First-principles data

At the DFT-r2SCAN level, B at the bcc Mo Σ9 (221)[1$\bar{1}$0] symmetric tilt GB (substitutional at the most compressed Mo site, one solute per 0.89 nm²) (remark: this method missed its lab check) shows a segregation energy relative to an interstitial site in bulk Mo (negative = favorable segregation) of -2.64 eV.